Compound  Symmetry  Case  Functional  Remark  Result
Mo3Ga2N2  P-6m2, #187  -  r²SCAN  -  shear elastic modulus 114 GPa; modulus of elasticity in tension 293 GPa
brownmillerite Ca2MnGaO5  Ima2, #46  -  r²SCAN  the magnetic order is undecided  magnetic moment 0.4 Bohr magnetons per atom
W2GeSi3  P4/nmm, #129  -  r²SCAN  -  density ρ 10.50 g/cm3; energy above the convex hull of competing phases 42 meV per atom; E_coh per atom 5.83 eV per atom; density of states at the Fermi level 0.07 per eV per atom
Y8O10(O2)F2  Cm, #8  -  r²SCAN  -  density ρ 5.38 g/cm3; energy above the convex hull of competing phases 34 meV per atom; E_coh per atom 6.88 eV per atom
antiperovskite Mn3ZnN  -  double counting: fixed, kelvin: 600  r²SCAN+DMFT at 600 K with a fixed double counting  -  smaller of the magnetic-ion shares of the valence and conduction band edge states in DMFT, taken as 0 when no gap exists or a wide band sets it 0.00 %
W3Pd  P4/nmm, #129  -  r²SCAN  -  magnetic moment 0.0 Bohr magnetons per atom
nickel(II) selenide (NiSe)  R3m, #160  (12-32) slab  r²SCAN  -  surface energy per unit area 0.6 J/m^2
Sc5Zr11HgB30Bi  P3m1, #156  -  r²SCAN  -  volume per atom 11 Å^3/atom